Pt3CuGe6 [R-3m]; PET-OMat-S (machine-learned potential); lowest zone-center optical phonon frequency (negative if imaginary): 29.86 1/cm
rhombohedral Au₆PbRb₂Sn [R3m]; PET-OMat-S (machine-learned potential); lowest zone-center optical phonon frequency (negative if imaginary): 18.18 1/cm
tetragonal Ag₅Lu₄Zr [P4/mmm]; DFT (PBEsol); lowest zone-center optical phonon frequency (negative if imaginary): 37.46 1/cm
orthorhombic ClGeH₃ [Cmc2₁], 2 GPa; rVV10; lowest zone-center optical phonon frequency (negative if imaginary): 58.81 1/cm